Computed values

At the r²SCAN+rVV10 level, HfCp(NMe2)3 adsorbed on bare NiSi(010), in the setting Pnma, whose b is the shortest axis (coverage 0.44 per nm², intact) (remark: the thin slab distorts; the surface is metastable, as it has a lower form) shows a shortest bond from adsorbate N to surface Ni of 2.08 Å, a shortest bond from adsorbate N to surface Si of 1.93 Å, a largest change in Hf-N bond length on adsorption of 0.213 Å, a largest change in Hf-C bond length on adsorption of 0.049 Å and a largest change in C-N bond length on adsorption of 0.032 Å.

According to r²SCAN+rVV10, SiMe2(NMe2)2 adsorbed on bare Ni(111) (molecularly adsorbed at 1.20 per nm²) has a shortest bond from adsorbate N to surface Ni of 2.18 Å, a largest change in Si-N bond length on adsorption of 0.064 Å, a largest change in C-N bond length on adsorption of 0.038 Å and a largest change in Si-C bond length on adsorption of -0.017 Å.